DFT results

* 4H-SiC in P63mc, Si on C's site next to a vacancy of C, 4H polytype, charge +1, spin 1/2, on the quasi-cubic site of C and the quasi-cubic site of C, about C1 symmetry: r2SCAN on HSE06 geometries total spin population on the C atoms 0.35 electrons, total spin population on the Si atoms 0.65 electrons
* alpha-quartz SiO₂, defect pair of O-site C and Si-site Sn, spin-1/2 center with charge -1 and roughly C1 symmetry: PBEsol on HSE06 geometries total spin population on the C atoms 0.80 electrons, total spin population on the O atoms 0.13 electrons, total spin population on the Si atoms 0.04 electrons, total spin population on the Sn atoms 0.03 electrons
* m-HfO₂, defect pair of O-site C and Hf-site Si, +1 charge state, spin-1/2, at the O site with 4 Hf neighbors at an average distance of 2.20 Å, near-C1 symmetry: r2SCAN on HSE06 geometries (remark: this charge is never the stable one) total spin population on the C atoms 0.73 electrons, total spin population on the Hf atoms 0.03 electrons, total spin population on the O atoms 0.22 electrons, total spin population on the Si atoms 0.02 electrons
* baddeleyite (ZrO₂), C interstitial, spin-1/2 center with charge -1 and roughly C1 symmetry: DD-PBE0 on HSE06 geometries (remark: this charge is never the stable one) total spin population on the C atoms 0.56 electrons, total spin population on the O atoms 0.30 electrons, total spin population on the Zr atoms 0.14 electrons